Simulation summary

* ordered Ta$_{2}$Mo$_{0.5}$W$_{0.5}$Co (space group P4/mmm), 1 + 1 superlattice: EAM (force field) K$_{0}$ 166 GPa
* K2SnGeSb2 (space group P3m1), 1 + 1 superlattice: r2SCAN meta-GGA K$_{0}$ 26 GPa